First-principles data

Formula	Symmetry	Method	Incompressibility [GPa]
Mn₄AlB₅	Cmcm, No. 63	r²SCAN	196
MnTi₃O₈	P2/m, No. 10	r²SCAN+U	235
Sr₂Hf₆N₉	P-31m, No. 162	r²SCAN	172
Sc2W5B7	Cmcm	r²SCAN	289